- tin(II) oxide (SnO) [Pmmn, No. 59], gallium dopant on a tin site, under -1.6% of biaxial strain in the (100) plane, 25% Ga: rev-vdW-DF2 D(E) averaged from about 0.4 eV below to about 0.4 eV above EF 0.192 states/eV per atom
- Li2RhPtGa4 [R-3m], Pd substituting for Rh, under +2% of biaxial strain in the (0001) plane ({111} on the underlying cubic axes), 14.3% Pd: PBE D(E) averaged from about 0.4 eV below to about 0.4 eV above EF 0.325 states/eV per atom
- InGa3N2As2 [Amm2, No. 38], neutral gallium vacancy (site 1 of 2), 32-atom cell: PBE+D3(BJ) D(E) averaged from about 0.4 eV below to about 0.4 eV above EF 0.147 states/eV per atom
- CrTiS4 [Cmmm, No. 65], neutral chromium vacancy, 24-atom cell: vdW-DF-C09 D(E) averaged from about 0.4 eV below to about 0.4 eV above EF 0.525 states/eV per atom, spin polarization near the Fermi level 36.69 %, net magnetic moment of the simulation cell (spin only) 3.046 μ_B, largest local spin magnetic moment μ_spin 2.153 μ_B